Computed values

GFN1-xTB (tight binding) predicts that ordered W$_{0.25}$Mo$_{0.75}$S$_{2}$ [Pmm2, #25] ((010) biaxial strain, ε$_{∥}$ = +2%, ε$_{⊥}$ = 0) (remark: doubtful: it relaxed to a cell whose proportions differ from the given one's by over 8%) has an energy relative to the unstrained cell of 8.619 meV/atom and a mean in-plane stress, positive in tension of 3.785 GPa.
EAM (force field) predicts that CoCu$_{3}$ [P6$_{3}$/mmc, #194] has a lowest optical phonon at the zone centre (negative if imaginary) of 106.4 cm⁻¹.
SevenNet-l3i5 (machine-learned potential) predicts that FeVO$_{3}$ [R3c, #161] ((0001) biaxial strain, ε$_{∥}$ = +3%, ε$_{⊥}$ = 0) has an energy relative to the unstrained cell of 10.64 meV/atom and a mean in-plane stress, positive in tension of 11.52 GPa.
HSE06 predicts that TiVO4 [I-4m2] has a net magnetic moment of 0.17 μB per atom.
SevenNet-l3i5 (machine-learned potential) gives Mg$_{2}$SnSiO$_{6}$ [Cm, #8] a formation energy of -2.28 eV per atom.
PBEsol gives Cd2ZnTe3 [Imm2] (+0.75% uniaxial strain along [001]) a longest distance from Zn to its first shell of neighbours of 2.660 Å and a mean transverse strain of -0.293 %.
PBEsol predicts that NaSbO2 [P4mm] (-2% biaxial strain in the (110) plane) (remark: doubtful) has a mean electronic relative permittivity of 6.840 and a long-wavelength refractive index (mean over directions) of 2.615.
PBEsol gives ScNbO$_{4}$ (scandium orthoniobate) [P$\bar{4}$m2, #115] (remark: doubtful) a mean electron effective mass of 0.61 electron masses.